{"formula": "Cu2GeO3", "sg": "Cc", "case": "Ir on Ge's site", "xc": "the study of a defect (r²SCAN, against HSE06's band edges)", "ΔEf of the defect at midgap under optimal growth conditions for its formation [eV]": 1.03}
{"formula": "ordered Hf0.5Zr2.5C2", "sg": "C2/m, no. 12", "case": "compare: mixture", "xc": "LDA against the same mixture relaxed again", "formation energy with respect to competing phases (LDA) [meV atom⁻¹]": 60}
{"formula": "Ta4Ru", "sg": "I4/m, no. 87", "case": "(121) face", "xc": "r²SCAN+rVV10", "surface energy per unit area [J/m2]": 3.1}
{"formula": "Zr3CoAs2", "sg": "Pnma", "xc": "DFT (r2SCAN)", "magnetic moment [μ_B/atom]": 0.0}
{"formula": "WNi2", "sg": "Immm, no. 71", "case": "(110) face", "xc": "DFT (r2SCAN)", "remark": "on (110), next to W", "r2SCAN E_act for H2_ads dissociation [eV]": 0.09, "r²SCAN transition state energy for dissociative chemisorption of H2 [eV]": -0.36}
{"formula": "Sr3(BO3)2 (strontium orthoborate)", "sg": "R-3c, no. 167", "xc": "DFT (r2SCAN)", "self-trapped hole level depth [eV]": 2.12, "self-trapping energy of the hole polaron [eV]": 0.76}
{"formula": "Lu2Mo3O12 (lutetium molybdate)", "sg": "Pbcn, no. 60", "case": "interstitial Be atom", "xc": "DFT (r2SCAN)", "binding energy Eb of one inserted Be atom [eV]": -0.03, "ΔV on adding one Be atom [Å^3]": -6.8, "net cell magnetic moment change ΔM for one added Be atom [Bohr magnetons]": 2}
{"formula": "B20 cobalt monosilicide", "xc": "DFT (r2SCAN)", "mean atomic volume [Å³ per atom]": 11}
{"formula": "TaW4", "sg": "R-3m", "case": "(01-18) surface", "xc": "DFT (r2SCAN)", "surface energy per unit area [J/m2]": 3.6}
{"formula": "Pb7BeSn8Te16", "sg": "Cm, no. 8", "xc": "HSEsol", "E_f [eV/atom]": -0.3}
{"formula": "Hf4GaN2", "sg": "P6_3/mmc, no. 194", "xc": "DFT (r2SCAN)", "bulk modulus K [GPa]": 181}
{"formula": "Zn2GeSiN4", "sg": "P21", "xc": "DFT (r2SCAN)", "E_f [eV/atom]": -0.6}
{"formula": "Zr2CdN", "sg": "P6_3/mmc, no. 194", "case": "(10-10) face", "xc": "DFT (r2SCAN)", "electron work function [eV]": 3.8}
{"formula": "Sr2ZnMoO6", "sg": "I4/m, no. 87", "xc": "HSE06 with spin-orbit coupling where it matters, at 300 K", "n-type DOS effective mass md* at the HSE06 level [m_e]": 3.34}
{"formula": "pyrite-type MgTe2", "sg": "Pa-3", "xc": "r²SCAN+rVV10", "density [g/cm^3]": 5.31, "signed distance to the hull of all other phases (positive above) [meV atom⁻¹]": -30, "atomization energy per atom [eV/atom]": 2.99}
{"formula": "BaAg4As2", "sg": "R-3m, no. 166", "xc": "DFT (r2SCAN)", "density [g/cm^3]": 7.68, "signed distance to the hull of all other phases (positive above) [meV atom⁻¹]": 25, "atomization energy per atom [eV/atom]": 3.15, "N(EF) [per eV per atom]": 0.08}
{"formula": "LiGa(PO4)F", "sg": "P-1, no. 2", "xc": "G0W0 from r²SCAN (with r²SCAN's spin-orbit coupling added)", "minimum vertical band gap from one-shot GW with spin-orbit coupling [eV]": 8.36, "computed difference between the direct and fundamental band gaps (G0W0+SOC) [eV]": 0.00}
{"formula": "GdBiCr2O8", "sg": "Imm2, no. 44", "xc": "r²SCAN+U", "density [g/cm^3]": 5.94, "signed distance to the hull of all other phases (positive above) [meV atom⁻¹]": 44}
{"formula": "YAlC", "sg": "Cmcm, no. 63", "xc": "r²SCAN, harmonic", "lowest Γ-point optical phonon frequency (r2SCAN, negative if imaginary) [cm⁻¹]": 100, "r2SCAN frequency of the highest-lying Γ phonon before the LO-TO correction [cm⁻¹]": 779, "minimum r2SCAN phonon frequency at cell-doubling zone-boundary points (negative if imaginary) [cm⁻¹]": -65, "softest unstable phonon frequency calculated with the r2SCAN functional (negative, or 0 if there is none) [cm⁻¹]": -65, "r²SCAN maximum phonon frequency ω_max [cm⁻¹]": 779}
{"formula": "Ca2HfO4", "sg": "Pbam, no. 55", "xc": "hybrid DFT (HSE06)", "E_f [eV/atom]": -3.3}
{"formula": "Ba3Lu4O9", "sg": "R3, no. 146", "xc": "HSE06 with spin-orbit coupling where it matters, over all directions", "conduction-band effective mass [m_e]": 0.51}
{"formula": "rutile TiO2", "sg": "P42/mnm", "case": "no spin", "xc": "r²SCAN+rVV10", "E_f [eV/atom]": -3.4, "expt.": "TiO2 (rutile, P42/mnm): formation enthalpy = -945 kJ/mol, or -3.26 eV/atom (298 K)"}
{"formula": "triclinic zinc molybdenum oxide", "xc": "r²SCAN+U", "density [g/cm^3]": 4.34, "signed distance to the hull of all other phases (positive above) [meV atom⁻¹]": 7, "expt.": "density = 4.34 g/cm³"}
{"formula": "TmCoSi", "sg": "Pnma, no. 62", "xc": "DFT (r2SCAN)", "remark": "4f moments left out", "magnetic moment [μ_B/atom]": 0.0}